First-principles data

LaYAl$_{2}$O$_{6}$ [I$\bar{4}$2m, tetragonal], -2% isotropic strain within the (001) plane by PET-OMat-S (machine-learned potential) → strain energy 9.103 meV atom⁻¹, avg. in-plane stress (+ = tension) -7.059 GPa
ScYAl$_{2}$O$_{6}$ [P$\bar{3}$m1, trigonal] by DFT (PBEsol) → hole eff. mass (directional harmonic avg.) 1.138 mₑ, polycrystalline shear modulus in the Voigt-Reuss-Hill approximation 94.36 GPa, Young's modulus (Voigt–Reuss–Hill average) 243.7 GPa, elastic constant C$_{11}$ 292.1 GPa, elastic constant C$_{12}$ 134.6 GPa
Li6CdZn [R-3m], -1.2% biaxial strain in the (0001) plane by DFT (PBEsol) → unit-cell parameter a 4.503 Å, length of lattice vector c 22.50 Å, D$_{calc}$ 2.767 g/cm3, average distance from each atom to its closest neighbor 2.736 Å, shortest Li nearest-neighbour distance 2.723 Å, longest Li bond length in the first coordination shell 3.230 Å
alpha-HgI2 [P42/nmc] by r2SCAN+D3(BJ) → unit-cell parameter a 4.419 Å, length of lattice vector c 12.56 Å, D$_{calc}$ 6.151 g/cm3, average distance from each atom to its closest neighbor 2.825 Å; vs experiment: a = 4.357 Å (red, tetragonal (C13)), density 6.28 g/cm³ (α (red, tetragonal))
EuTlSSe [R3m, rhombohedral] by DFT (r2SCAN) (remark: doubtful) → N(E) within ~0.2 eV of E$_{F}$ 0.730 states/eV per atom, DOS spin polarization near E$_{F}$ 73.56 %
Mn2NiAg [P4/mmm] by DFT (PBE) → N(E) within ~0.2 eV of E$_{F}$ 0.643 states/eV per atom, average v$_{F}$ 3.608 10⁵ m/s, DOS spin polarization near E$_{F}$ -54.82 %, maximum spin magnetic moment on a single atom 3.632 Bohr magnetons
HfZrCN [R3m, rhombohedral] by PW91 → calculated VBM–CBM gap 0.0 eV
Th$_{2}$Sn$_{3}$Bi$_{3}$ [R$\bar{3}$m, rhombohedral] by DFT (PBEsol) → volume per atom 28 Å³/atom
RbVRe$_{2}$O$_{8}$ [P$\bar{3}$m1, trigonal] by DFT (r2SCAN) → magnetic moment 0.3 μB/atom
RuCoPtAl$_{3}$ [P4mm, tetragonal] by PET-OMat-S (machine-learned potential) → enthalpy of formation -0.8 eV per atom
Rb$_{4}$HCl$_{3}$ [P4/mmm, tetragonal] by PET-MAD-S 1.6 (machine-learned potential) → polycrystalline shear modulus in the Voigt-Reuss-Hill approximation 9.21 GPa, Young's modulus (Voigt–Reuss–Hill average) 23.01 GPa, elastic constant C$_{11}$ 26.98 GPa, elastic constant C$_{12}$ 15.00 GPa, elastic constant C$_{13}$ 4.09 GPa, elastic constant C$_{33}$ 37.00 GPa
BaSr$_{2}$Nb$_{3}$O$_{9}$ [P4/mmm, tetragonal] by MACE-MPA-0 (machine-learned potential) (remark: without LO-TO splitting) → top zone-centre optical mode 560 cm-1